DFT results

Compound & System & Method & Remark & Result \\
\hline
gaseous V(OH)4 & name: tetrahydroxovanadium & binary-encounter-Bethe (BEB) theory on Hartree-Fock orbitals with an ωB97M-V threshold & not checked against measurements; its ionization threshold is unsure; Hartree-Fock's electronic state may differ from DFT's & total EI cross section (10 eV) 0.0634 Å²; total EI cross section (12 eV) 0.179 Å²; total EI cross section (15 eV) 0.511 Å²; total EI cross section (20 eV) 2.21 Å²; total EI cross section (30 eV) 5.30 Å²; total EI cross section (50 eV) 8.34 Å² \\
a 2-atom Ni cluster on bare MgO(100) & unreacted with the surface & rev-vdW-DF2 & the same calculation in r2SCAN+rVV10 missed its lab check & energy of the heaped or upright form less the flat-lying form 0.25 eV \\
Si0.5Ge0.5(100)-(2×1) with Cl-capped dimers (one Cl per dimer atom) and adsorbed Si2Cl6 & non-dissociative adsorption, θ = 0.82 nm⁻² & rev-vdW-DF2//r²SCAN+rVV10 & not checked against measurements; one random arrangement of the alloy & electronic adsorption energy ΔE_ads, exothermic negative -0.37 eV \\
gaseous TiCpF & name: (cyclopentadienyl)fluorotitanium & binary-encounter-Bethe (BEB) theory on Hartree-Fock orbitals with an ωB97M-V threshold & not checked against measurements; Hartree-Fock's electronic state may differ from DFT's & Maxwellian EII rate coefficient at kT_e = 2 eV 7.3e-16 m³/s; Maxwellian EII rate coefficient at kT_e = 3 eV 4.2e-15 m³/s; Maxwellian EII rate coefficient at kT_e = 5 eV 2.2e-14 m³/s; Maxwellian EII rate coefficient at kT_e = 10 eV 1e-13 m³/s \\